With HSE06 (relaxed in HSE06), we obtain for the nitrogen-on-oxygen substitutional defect in InGaZnO4 (amorphous, 270 K/ps cooling) (on a fourfold-coordinated O site with Ga (1.83, 1.99 Å) and In (2.21, 2.45 Å) neighbors in the defect-free host) (remark: a learned potential made the glass; not checked against measurements, and a related check on crystals missed; the RPA puts such levels lower in energy; one site in one model; may include the glass's own relaxation) a (1+/1-) level's depth below the conduction band minimum of 1.10 eV.